Computed values

the reaction CH3CH(CH3)OH* → CH3CH(CH3)O* + H* on Ru(0001) precovered with 1.9 (MeCp) per nm², 1.59 nm² cell by optB88-vdW//rev-vdW-DF2 (remark: the same calculation in rev-vdW-DF2 missed its lab check on clean surfaces' barriers) => forward barrier Ea,fwd, referenced to the adsorbed reactant 0.63 eV
Mo(C₆H₆)₂* → Mo(C₆H₆)* + C₆H₆* on CO-precovered Mo(110) (9.1 CO/nm²), periodic surface cell of 1.75 square nanometres by optB88-vdW//rev-vdW-DF2 (remark: the same calculation in rev-vdW-DF2 missed its lab check on clean surfaces' barriers; the program warned about an electronic state; the barrier may be too high, as the path starts above the reactants' lowest state; the path may rise further; only an estimate, as no saddle converged) => forward barrier Ea,fwd, referenced to the adsorbed reactant 0.94 eV
the reaction Ir(hfac)(CO)2* → Ir(CF3C(O)CC(CF3)O)(CO)2* + H* on Ir(111) precovered with 11.2 Al per nm², 1.61 nm² cell, hfac: hexafluoroacetylacetonate by RPBE//rev-vdW-DF2 (remark: the surface itself rearranges; it may split as it lands; the layer rearranges into a higher form than its reference, and a lower one may exist; the search may have missed a lower arrangement of the layer; only an estimate, as no saddle converged; further bonds break past the saddle) => forward barrier Ea,fwd, referenced to the adsorbed reactant 2.66 eV
CC(O)O(ads) → CO₂(ads) + C(ads) on Rh(100) by RPBE//rev-vdW-DF2 => forward barrier Ea,fwd, referenced to the adsorbed reactant 0.34 eV